Simulation summary

α-Ga$_2$O$_3$ (0001)–ZrOs$_2$ interface / r2SCAN with HSE06 band edges (remark: this method failed its lab check) / electron barrier height: 0.30 eV / hole barrier height: 4.33 eV
ScTaO$_4$ (010)/PbTe (111) / r2SCAN+rVV10 / work of separation: 0.36 J m⁻² / minimum interfacial distance: 2.46 angstrom / interface dipole (ID): 0.00 eV
amorphous ZrO$_2$–largely disordered CaRe interface, interfacial oxygen 4.5 nm⁻² / r²SCAN (remark: a learned potential made the glass) / work function of the metal surface exposed by separating the interface: 2.935 eV
Yb$_3$Si$_5$ (10$\bar{1}$0)/BeO (10$\bar{1}$0) / r2SCAN+rVV10 (remark: this method failed a lab check: work of separation) / work of separation: 1.17 J m⁻²
Tl substituting for Ge or Si at the Ge/Si(001) heterointerface, 1.69×10¹⁴ per cm² / r²SCAN / E(Ge site, 2nd atomic layer of Ge) − E(main interface site): 0.00 eV / energy with respect to the main interfacial site when replacing Ge in the germanium interior: -0.08 eV
amorphous HfSiO$_4$–largely disordered CrHf interface, interfacial oxygen 4.5 nm⁻² / r²SCAN (remark: a learned potential made the glass; this method failed its lab check) / effective work function: 4.091 eV
PtSe$_2$ (0001)/BaF$_2$ (111) / r2SCAN+rVV10 (remark: this method failed a lab check: work of separation) / work of separation: 0.25 J m⁻²
monoclinic HfO$_2$ (10$\bar{1}$)/hexagonal BN (0001) / r2SCAN+rVV10 / work of separation: 0.45 J m⁻² / minimum interfacial distance: 1.54 angstrom / interface dipole (ID): -0.09 eV